| Compound | Symmetry | Case | Method | Nearest-neighbour Ar–N distance, charge state 0 [Å] |
|---|---|---|---|---|
| Ta3N5 | Cmcm | interstitial Ar | DD-RSH-CAM | 2.63 |